{"compound": "zinc-blende GaP", "space_group": "F-43m", "system": "+0.5% biaxial strain in the (001) plane", "method": "DFT-PBEsol", "incompressibility [GPa]": 83, "measured": "unstrained GaP (F-43m): bulk modulus 89.8 GPa (adiabatic, ultrasonic)"}
{"compound": "rutile GeO2", "space_group": "P42/mnm", "system": "+1.5% biaxial strain in the (001) plane", "method": "DFT-PBEsol", "incompressibility [GPa]": 199, "measured": "unstrained GeO2 (argutite, P42/mnm): bulk modulus 258 GPa (isothermal)"}